We ran B3LYP-D3(BJ) energies with OrbMol vibrations in transition-state theory on SiMe(CF3)(NMe2)2, 100 °C and found that its log₁₀ of the selectivity S for oxide is 11.4.
We ran r²SCAN on a (02-21) slab of Au3P2 in No. 166 and found that its electron work function is 5.18 eV.
We ran r2SCAN+rVV10 on zincblende aluminium phosphide in No. 216 and found that its volume per atom is 20.5 A^3/atom.
We ran r2SCAN+U on a neutral oxygen vacancy defect in 2H-barium nickel trioxide in No. 194 (O-rich) and found that its ΔE_f is 1.64 eV.
We ran r²SCAN on AlReSi in No. 129 and found that its crystallographic density D_x is 9.91 g/cm3, its energy relative to competing phases is -126 meV per atom and its cohesive energy E_c is 5.74 eV/atom.
When a (100) slab of anti-K2NiF4-type K4OBr2 is calculated with rev-vdW-DF2, the surface energy γ is 0.24 J/m^2.
When delafossite LuAgO2 is calculated with HSE, the calculated lowest direct bandgap is 4.37 eV.
We ran r²SCAN on a (110) slab of LaSi2P2N7 in No. 31 and found that its surface energy γ is 1.90 J/m^2.
When the (10-12) surface of AlB2-type BaGa2 in P6/mmm is calculated with GGA-PBE, the surface energy γ is 0.68 J/m^2.
We ran r²SCAN on lithium zirconium nitride (Li2ZrN2) in No. 164 and found that its crystallographic density D_x is 4.37 g/cm3, its energy relative to competing phases is -114 meV per atom and its cohesive energy E_c is 5.00 eV/atom.
When GaInSeS2 in No. 36 is calculated with HSE06+D3, the calculated electronic band gap is 2.11 eV.
When Al2O3: α-Al2O3 with 1 N added and 3 O removed, in charge state +1, structure 20fed7 is calculated with r²SCAN, the energy referenced to the starting point is -0.31 eV.